First-principles data

When Cd<sub>3</sub>HgSeTe<sub>3</sub> [Pmm2] is calculated with GGA-PBEsol, the minimum optical phonon frequency ω<sub>min</sub> at the Γ point (imaginary modes negative) is 23.29 cm^-1, the average lattice thermal conductivity at 300 K is 1.891 W/m·K and the lattice thermal conductivity (κ<sub>xx</sub> + κ<sub>yy</sub> + κ<sub>zz</sub>)/3 at 300 K with one isotope per element is 1.900 W/m·K.

When ZnCdGa<sub>4</sub>O<sub>8</sub> [C2/m] is calculated with GGA-PBEsol, the minimum optical phonon frequency ω<sub>min</sub> at the Γ point (imaginary modes negative) is 73.56 cm^-1.

When Cu<sub>4</sub>As [I4/m] (uniaxial strain ε = +1.2% along [110]) is calculated with PET-OMAD-S (machine-learned potential), the minimum optical phonon frequency ω<sub>min</sub> at the Γ point (imaginary modes negative) is 108.1 cm^-1.

When CoPdCu [Imm2] is calculated with HSE06 (remark: doubtful: it relaxed to a cell whose proportions differ from the given one's by over 8%), the minimum optical phonon frequency ω<sub>min</sub> at the Γ point (imaginary modes negative) is 100.5 cm^-1.

When Ni<sub>3</sub>Au<sub>2</sub>Bi [P-6m2] is calculated with SevenNet-0 (machine-learned potential), the minimum optical phonon frequency ω<sub>min</sub> at the Γ point (imaginary modes negative) is 24.40 cm^-1.

We ran GGA-PBEsol on InAu<sub>2</sub>Sb [Pm] and found that its minimum optical phonon frequency ω<sub>min</sub> at the Γ point (imaginary modes negative) is 36.81 cm^-1.

When Ca<sub>2</sub>AgZn<sub>2</sub> [Immm] is calculated with GGA-PBEsol, the minimum optical phonon frequency ω<sub>min</sub> at the Γ point (imaginary modes negative) is 73.94 cm^-1, the electron-phonon interaction constant lambda is 0.340 and the mean free path of electrons at 300 K is 8.674 nm.

When In<sub>6</sub>LuScO<sub>2</sub> [Fm-3m] (constrained to the Y<sub>6</sub>LuScO<sub>2</sub> lattice) is calculated with r²SCAN, the minimum optical phonon frequency ω<sub>min</sub> at the Γ point (imaginary modes negative) is -153.8 cm^-1.